First-principles data

## the gas-phase reaction TiCp(NMe2)3 + NH3 → TiCp(NH2)(NMe2)2 + HNMe2
transition-state theory on PBE0-D3(BJ) results
remark: not checked against measurements; the barrier from the reactants' complex may be much higher
log10(k_obs/s⁻¹) under pseudo-first-order conditions, 100 Pa co-reactant, 200 °C: -6.4
log10(k_obs/s⁻¹) under pseudo-first-order conditions, 100 Pa co-reactant, 300 °C: -5.0
log10(k_obs/s⁻¹) under pseudo-first-order conditions, 100 Pa co-reactant, 400 °C: -4.0

## AlCl3 on H-covered Ru(0001) (θ_H = 1 ML, fcc hollows), molecular adsorption, coverage 0.99 nm⁻²
vdW-DF2 results
remark: not checked against measurements
adsorption energy relative to ½ Al2Cl6: 0.07 eV

## ZrO2 in the polar orthorhombic Pca2_1 structure with Al replacing 6.25% and Ge replacing 3.12% of the cations, charge-balanced by vacancies on 1.56% of the O sites, no applied stress, one SQS realization with cell contents Zr29Al2GeO63
DFT-LDA results
remark: not checked against measurements; the polar phase is strongly distorted
ε∞ (mean): 5.34

## W_Ga near the a-HfO2/a-InGa3Zn2O8 interface, at a depth of 4.0 Å in amorphous InGa3Zn2O8 from interface 1
HSE06 hybrid DFT results
remark: one site in one model; one charge is only metastable; the glass itself may hold the carrier; includes a wider rearrangement of the stack; this method missed its lab check
E(+3/+2) − EV, with EV of amorphous InGa3Zn2O8: 2.98 eV

## amorphous InGaZnO4 of low density (5.24 g/cm³), O atom (bonded to 1 In, 1 Ga and 1 Zn; to 1 In, 1 Ga and 2 Zn without the defect; 3.34 Å from the defect) at interstitial H (charge +1; as a hydroxyl; nearest metals In at 2.6 Å, Zn at 2.6 Å, Ga at 2.7 Å, In at 2.8 Å and Zn at 2.8 Å)
r2SCAN meta-GGA results
remark: such values missed their lab check; a learned potential made the glass
¹⁷O C_Q: 4.39 MHz
electric field gradient asymmetry parameter: 0.79

## rutile SnO2 (P42/mnm), Ga on Sn's site next to Nb on Sn's site, charge 0
r2SCAN meta-GGA results
Sn Bader charge (one atom, 4.7 Å from the defect center): 2.58 e
Sn Bader charge (one atom, 4.9 Å from the defect center): 2.58 e

## the gas-phase dissociative ionization e⁻ + SiFCl2I → SiCl2I + F⁺ + 2 e⁻
B2GP-PLYP-D3(BJ)//ωB97X-D3(BJ) results
remark: not checked against measurements
thermodynamic threshold (T = 0 K): 23.73 eV

## gas-phase reaction Al(NMe2)2(OiPr) → Al(NMe2)(OiPr) + NMe2
CCSD(T)//PBE0-D3(BJ) results
remark: not checked against measurements
DH_298 (bond dissociation enthalpy): 384.5 kJ mol⁻¹

## gas-phase reaction SiMe3(NEt2) + HF → SiMe2F(NEt2) + CH4
transition-state theory on PBE0-D3(BJ) results
remark: not checked against measurements; the barrier from the reactants' complex may be much higher
log10(k_obs/s⁻¹) under pseudo-first-order conditions, 100 Pa co-reactant, 200 °C: -12.2
log10(k_obs/s⁻¹) under pseudo-first-order conditions, 100 Pa co-reactant, 300 °C: -9.7
log10(k_obs/s⁻¹) under pseudo-first-order conditions, 100 Pa co-reactant, 400 °C: -8.0

## gaseous CuCl(CNMe), name: chloro(methyl isocyanide)copper
binary-encounter-Bethe (BEB) theory on Hartree-Fock orbitals with an ωB97M-V threshold results
remark: not checked against measurements; its ionization threshold is unsure; Hartree-Fock's electronic state may differ from DFT's
total ionization cross section at an incident electron energy of 70 eV: 11.6 Å²
total ionization cross section at an incident electron energy of 100 eV: 11.7 Å²
total ionization cross section at an incident electron energy of 200 eV: 10.1 Å²
total ionization cross section at an incident electron energy of 500 eV: 6.48 Å²
total ionization cross section at an incident electron energy of 1000 eV: 4.11 Å²

## a Si dangling bond (backed by two Si and one O) near the interface of SiO2 on Si0.75Ge0.25(001) strained to Si, 0.7 Å into the Si0.75Ge0.25 from interface 2, total charge 0, reaction: Si-H → H in one of that atom's back bonds
r2SCAN meta-GGA results
remark: one path at one site in one model; the same calculation in HSE06 missed its lab check
forward activation energy: 1.85 eV

## hydrogen-terminated 4H-SiC(0001) surface with one H bonded to each topmost Si, reaction Si-H* + Hf(NMe2)4 → Si-NMe2* + HfH(NMe2)3 (Hf(NMe2)4 = tetrakis(dimethylamido)hafnium), lateral cell area: 0.98 nm²
r2SCAN+rVV10 results
remark: not checked against measurements; on the hexagonally stacked one of this polytype's two terraces; the gaseous product is hardly bound there
reaction energy before product desorption, relative to the separated reactants: 1.27 eV

## loss of H⁺ from the neutral complex [SbF(OH)2(H2O)] to give [SbF(OH)3]⁻ in water
ωB97M-V/SMD//B3LYP-D4 with 12 explicit outer waters results
remark: this method missed its lab check; the method's mean absolute error on like measurements is 1.6 log units
acidity constant pK_a at 25 °C: 6.6
standard-state reaction Gibbs free energy (25 °C): 37.6 kJ mol⁻¹

## gas-phase CH4 oxidative addition at the rhodium center of [Rh(acac)(CO)] affording [RhH(acac)(CH3)(CO)], acac: acetylacetonate
PBE0-D3(BJ)//ωB97X-D3(BJ) results
remark: the same calculation in ωB97M-V missed its lab check on activation energies
ΔHTS (298 K, singlet, step 2 of 2, vs. separated reactants): -27.1 kJ mol⁻¹

## amorphous InZnO_x (In/Zn = 1/1), O atom (bonded to 3 In and 1 Zn; 2.72 Å from the defect) at interstitial H (charge -1; as H on metal; nearest metals Zn at 1.7 Å, Zn at 1.8 Å, In at 2.2 Å, Zn at 3.3 Å and Zn at 3.3 Å)
r2SCAN meta-GGA results
remark: not checked against measurements; a learned potential made the glass; usually not the lowest form at this charge; includes a lasting rearrangement of the glass; without the cell's charged background, about 0.2 eV higher per unit of positive charge; with the core hole its sign may differ
initial-state O 1s core-level binding energy shift relative to the O average in the defect-free film: -0.56 eV
initial-state ΔBE(O 1s) vs. the same atom without the defect: -0.07 eV

## reaction FeOCl2(g) → FeCl2(g) + O(g)
B2GP-PLYP-D3(BJ)//ωB97X-D3(BJ) results
remark: not checked against measurements; spin-contaminated
bond dissociation energy (BDE) at 0 K: 1.30 eV

## amorphous InGaO_x (In/Ga = 1/5), O atom (bonded to 3 Ga at 1.88 to 1.96 Å), pristine, quenched model 1
r2SCAN with semicore states results
remark: such values missed their lab check; a learned potential made the glass
¹⁷O C_Q: -2.94 MHz

## beta-Si3N4, V_{N} center, ground-state structure at each charge state q
HSE06 hybrid DFT results
remark: not checked against measurements
variation in defect formation energy with Fermi level at the top of the valence band, charge state -1, isotropic volume change of -1.5%: -75 meV
variation in defect formation energy with Fermi level at the top of the valence band, charge state -1, isotropic volume change of +1.5%: 61 meV
ΔE_form (-2% biaxial strain, (001) plane, q = -1, EF at VBM): -606 meV
ΔE_form (+2% biaxial strain, (001) plane, q = -1, EF at VBM): 543 meV
strain-induced shift in formation energy for the lowest-energy defect orientation, uniaxial stress along [100], -1% strain, q = -1, EF = E_VBM: -147 meV
strain-induced shift in formation energy for the lowest-energy defect orientation, uniaxial stress along [100], +1% strain, q = -1, EF = E_VBM: 16 meV

## the gas-phase dissociation GaH(OiPr) → Ga(OiPr) + H
r2SCAN-D4//ωB97X-D3(BJ) results
remark: not checked against measurements
bond dissociation energy (BDE) at 0 K: 1.20 eV

## Sb in place of one Si atom 1.5 Å below the Si-terminated IrSi(011) surface, axes b < a < c
RPBE on rescaled rev-vdW-DF2 geometries results
remark: the same calculation in rev-vdW-DF2 missed its lab check on pure metals; metastable, as the impurity lies lower away from the site; reference state: a whole plane shifted sideways, so it may depend on the slab's size
E_segr from a like site at 4.5 Å depth to this site (negative if exothermic): 0.17 eV

## hydroxylated (101) face of α-cristobalite SiO2 with 4.9 OH nm⁻² present as single silanols, gain peak (mostly the antisymmetric deformation of CH3 bonded to O) in the infrared difference spectrum (after less before, reacting groups only, field normal to the surface, 20 cm-1 line width) of the step O-H* + SiPh(OMe)3 → O-SiPh(OMe)2* + MeOH, lateral cell size 1.6 nm²
r2SCAN+rVV10 results
remark: not checked against measurements; the product may have lower forms
gain in integrated IR intensity per cell, taken as that of one line of matching height: 6.8 km/mol

## amorphous GaZnO_x (Ga/Zn = 1/1), O atom (bonded to 1 Ga and 2 Zn; 3.69 Å from the defect) at an O vacancy holding two H (charge +2; as one H on metal and a hydroxyl; the missing O was bonded to 2 Ga and 1 Zn; nearest metals Ga at 1.7 Å, Ga at 2.1 Å, Zn at 2.2 Å, Zn at 3.3 Å and Zn at 3.5 Å)
HSE06 on r2SCAN geometries results
remark: such values missed their lab check; a learned potential made the glass
¹⁷O C_Q: 4.99 MHz

## reaction Mo((CH3)3CN)2(C2H5)Cl* → Mo((CH3)3CN)2(C2H4)Cl* + H* on Mo(110)
RPBE//rev-vdW-DF2 results
remark: this method puts whole depositions too far uphill; a bond is so stretched that an adsorbate may be little more than its pieces
ΔE of reaction with adsorbates at infinite separation: -0.36 eV

## reaction cyclo[CH(Si)CHCHCHCH]* → (Cp)* + Si* on Si-terminated TiSi(210) (axes b < c < a)
RPBE//rev-vdW-DF2 results
remark: not checked against measurements
ΔE of reaction with adsorbates at infinite separation: -0.58 eV